According to r2SCAN, orthorhombic intermetallic TiTa2Pt (space group Ama2, No. 40) has a Ti 3d partial density of states at the Fermi level per eV per Ti atom of 0.47, a Ta 5d partial density of states at the Fermi level per eV per Ta atom of 0.46 and a Pt 5d partial density of states at the Fermi level per eV per Pt atom of 0.21. At the r2SCAN level, orthorhombic intermetallic Pt6Cu5Ga (space group Immm, No. 71) shows a zz component of the Ga electric-field-gradient tensor in its principal axis system of -2.91 ×10²¹ V/m², a quadrupole asymmetry parameter for gallium of 0.06, a size of the Ga NMR quadrupolar coupling C_Q of 12.0 MHz and a highest Ga NQR frequency of 6.03 MHz. According to r2SCAN, monoclinic lanthanum ytterbium rhodium oxide (La2YbRhO6) (space group P2_1/c, No. 14) has an Yb 4f electron count per atom (filled states) of 13.1, a DOS-weighted average of E − E_VBM over occupied Yb 4f states of -1.64 eV, a Rh 4d electron count per atom (filled states) of 7.3, a DOS-weighted average of E − E_VBM over occupied Rh 4d states of -2.25 eV, an O 2p electron count per atom (filled states) of 4.8 and a DOS-weighted average of E − E_VBM over occupied O 2p states of -3.42 eV. At the r2SCAN level, orthorhombic AcMgON (space group Pca2_1, No. 29) shows a formation energy of -2.1 eV per atom. At the r2SCAN+rVV10 level, trigonal magnesium bromide (MgBr2) (space group P-3m1, No. 164) shows a density-of-states mass of conduction electrons of 0.30 m0, a 300 K effective density of conduction-band states N_C of 4e+18 cm^-3, an E_CB2 − E_CB1 of 1.38 eV, an effective mass (holes) of 1.3 m0, a density-of-states mass m_d* for holes of 2.2 m0 and a valence-band effective DOS at room temperature of 8.4e+19 cm^-3. At the r2SCAN level, Na5TlSn3 (space group P21/c) shows an electron effective mass at 23° from the normal to the bc plane of 0.21 m0, a m_e* along b of 0.51 m0 and an electron effective mass along an axis tilted 4 degrees from [10−1] of 0.71 m0. According to r2SCAN, trigonal calcium tantalum oxide (Ca4Ta2O9) (space group P-3c1, No. 165) has a m_e* of 5.50 m0. At the r2SCAN+U level, tetragonal CoMnTeO6 (space group P4_2nm, No. 102) shows a Te 5p electron count per atom (filled states) of 1.2, a DOS-weighted average of E − E_VBM over occupied Te 5p states of -6.49 eV, an O 2p electron count per atom (filled states) of 5.0 and a DOS-weighted average of E − E_VBM over occupied O 2p states of -3.64 eV.